Computed values

Compound  Symmetry  System  Method  Result
CaSe2  I4/mcm  -  r²SCAN  one-dimensional r.m.s. amplitude of vibration of calcium atoms at 0 K 0.054 Å; one-dimensional r.m.s. amplitude of vibration of selenium atoms at 0 K 0.045 Å
monoclinic thorium tritelluride  P2₁/m  at a temperature of 600 K  r²SCAN+rVV10  median MFP of heat-carrying phonons 13 nm; thermal-conductivity-weighted median phonon group velocity 1.3 km s⁻¹; median relaxation time τ of the heat carriers 9.0 ps
α-CrPO4-type SrCo₂Fe(PO₄)₃  -  -  r²SCAN+U  root-mean-square displacement of iron atoms along a at 298 K 0.057 Å; √⟨u_b²⟩ of Fe at 298 K 0.074 Å; rms displacement of Fe along c at 298 K 0.067 Å; root-mean-square displacement of phosphorus atoms along a at 298 K 0.066 Å; √⟨u_b²⟩ of P at 298 K 0.063 Å; rms displacement of P along c at 298 K 0.063 Å
rhombohedral gold(III) fluoride  R-3c  -  r²SCAN  average on-site IFC (Au) 391 N/m; average on-site IFC (F) 81 N/m